{"formula": "NbO6RuSr2", "sg": "No. 87", "xc": "DFT (PBE)", "volume [Å³ per atom]": 13.0}
{"formula": "Na6CTe", "sg": "R-3m", "xc": "DFT (PBEsol)", "volume [Å³ per atom]": 27.4}